Calculated properties

We ran DFT (r2SCAN) on a Zn atom (bonded to 5 O at 1.95 to 2.44 Å) in a-InGaZnO (In:Ga:Zn = 1:1:2) (defect-free quenched configuration #1) (remark: such values missed their lab check; a learned potential made the glass) and found that its quadrupole coupling C_Q of ⁶⁷Zn is -20.1 MHz and its field-gradient asymmetry η is 0.25.
We ran r2SCAN with semicore states on a Zn atom (bonded to 3 O at 1.85 to 2.01 Å) in amorphous InGaZnO4 (cooled at 270 K/ps) (defect-free, quenched sample 1) (remark: such values missed their lab check; a learned potential made the glass) and found that its quadrupole coupling C_Q of ⁶⁷Zn is 52.2 MHz.